First-principles data

CoNiSi4 (R-3m), -1.5% uniaxial strain along [0001]
functional: DFT (PBEsol)
lattice constant a: 3.783 Å
lattice constant c: 18.23 Å
density: 5.071 g/cm³
mean distance to the nearest neighbour: 2.281 Å
shortest distance from Ni to its first shell of neighbours: 2.320 Å
longest distance from Ni to its first shell of neighbours: 2.324 Å

Cd2SeTe (R3m), +2% biaxial strain in the (0001) plane
functional: DFT (PBE)
lattice constant a: 4.623 Å
lattice constant c: 21.86 Å
density: 5.310 g/cm³
mean distance to the nearest neighbour: 2.747 Å
shortest distance from Cd to its first shell of neighbours: 2.684 Å
longest distance from Cd to its first shell of neighbours: 2.865 Å

Cu2NiSe3 (P-6m2)
functional: DFT (PBE)
lattice constant a: 3.987 Å
lattice constant c: 17.37 Å
density: 5.871 g/cm³
mean distance to the nearest neighbour: 2.364 Å

HfZr2TiN4 (C2/m), +2% uniaxial strain along [001]
functional: DFT (r2SCAN)
lattice constant a: 10.49 Å
lattice constant b: 3.162 Å
lattice constant c: 5.613 Å
density: 8.426 g/cm³
mean distance to the nearest neighbour: 2.221 Å
shortest distance from Hf to its first shell of neighbours: 2.217 Å